When SnSi2 [I41/amd] is calculated with GGA-PBEsol, the formation energy is 0.13 eV per atom.
When NbRuAl [Cmcm, no. 63] is calculated with TM (remark: doubtful: it includes the strain energy of another functional's geometry), the formation energy is -0.38 eV per atom.
We ran GGA-PBEsol on MgGa4As4Se [R3m, no. 160] and found that its formation energy is -0.46 eV per atom.
We ran HSE06 hybrid DFT on Sc3Te2Se [P-3m1, no. 164] and found that its formation energy is -1.40 eV per atom.
When Cd2ScGe [P4/mmm, no. 123] is calculated with DFT-LDA, the formation energy is -0.38 eV per atom.
We ran DFT-LDA on Ga3As2Sb [P3m1] (remark: doubtful: it includes the strain energy of another functional's geometry) and found that its formation energy is -0.23 eV per atom.
When Ca2Pd2Mg [Immm, no. 71] is calculated with r2SCAN meta-GGA, the formation energy is -0.66 eV per atom.
We ran LAK on MgPbCdSnTe4 [P2/m] (remark: doubtful: it includes the strain energy of another functional's geometry) and found that its formation energy is -0.41 eV per atom.
When NaLiBF5 [C2/c, no. 15] is calculated with r2SCAN meta-GGA, the formation energy is -3.11 eV per atom.
When BeHgS2 [Pmc2_1, no. 26] is calculated with r2SCAN meta-GGA, the formation energy is -0.68 eV per atom.
When AlPS3 [C2/m, no. 12] is calculated with HSE06+D3(BJ), the formation energy is -0.69 eV per atom.
We ran vdW-DF-cx on In2CO [I-42d, no. 122] and found that its formation energy is -0.18 eV per atom.
We ran PET-MAD-S 1.6 (machine-learned potential) on MgSiAs2 [Pna21] and found that its formation energy is -0.41 eV per atom.
When MnFe3 [Pm-3m, no. 221] is calculated with GGA-PBEsol (remark: doubtful), the formation energy is -0.04 eV per atom.
When LaRhBN [P4/nmm, no. 129] is calculated with HSE06 hybrid DFT (remark: doubtful: it includes the strain energy of another functional's geometry), the formation energy is -1.24 eV per atom.
We ran SCAN on Li2MgHgBi2 [P-4m2] (remark: doubtful: it includes the strain energy of another functional's geometry) and found that its formation energy is -0.36 eV per atom.